Calculated properties

1. Cu3AgN (space group Pm-3m): LDA (remark: doubtful) density of states within about 0.4 eV of the Fermi level 0.315 states/eV per atom
2. HfCo6Ge6 (space group P6/mmm), +2% uniaxial strain along [11-20]: PBE density of states within about 0.4 eV of the Fermi level 0.693 states/eV per atom
3. SnGe10Si (space group Pm, no. 6), [001]–[010] shear strain: +2.25%: GFN1-xTB (tight binding) density of states within about 0.4 eV of the Fermi level 0.078 states/eV per atom, energy relative to the unstrained cell 1.187 meV/atom, shear stress 0.667 GPa
4. hafnium zirconium titanium nitride (HfZr2Ti3N6) (space group Cm, no. 8): optB88-vdW density of states within about 0.4 eV of the Fermi level 0.379 states/eV per atom
5. tantalum tungsten titanium carbide (Ta4WTiC6) (space group C2/m, no. 12), -2.4% biaxial strain parallel to (100): vdW-DF-cx density of states within about 0.4 eV of the Fermi level 0.317 states/eV per atom, energy relative to the unstrained cell 25.28 meV/atom, mean in-plane stress, positive in tension -16.24 GPa
6. Mo6SbS8 (space group R-3): r2SCAN (remark: doubtful) density of states within about 0.4 eV of the Fermi level 0.350 states/eV per atom
7. Pt7NiGe3Si5 (space group Pm, no. 6), -1.2% biaxial strain parallel to (001): PBEsol density of states within about 0.4 eV of the Fermi level 0.288 states/eV per atom, energy relative to the unstrained cell 3.640 meV/atom, mean in-plane stress, positive in tension -3.071 GPa
8. Si11C (space group Pm, no. 6), -0.5% biaxial strain parallel to (001): SCAN density of states within about 0.4 eV of the Fermi level 0.044 states/eV per atom